DFT results

At the HSE06 level, a mercury-on-titanium substitution in rutile (titanium(IV) oxide) (charge -1, spin 1/2, about Ci symmetry, nucleus: Ti with 6 O at 1.83 to 2.00 Å, 3.0 Å from the atom with the most spin, mean of 2 alike) (remark: this charge is never the stable one) shows an isotropic ⁴⁷Ti hyperfine coupling a of 1.00 MHz, an axial ⁴⁷Ti hyperfine coupling b (A∥ = a + 2b) of -0.11 MHz, a quadrupole coupling eQVzz/h of ⁴⁷Ti of 29.6 MHz, a field-gradient asymmetry η of 0.72, a net spin on the atom (in its Voronoi cell) of -0.010 electrons and a net s spin on the atom (in its PAW sphere) of -0.001 electrons.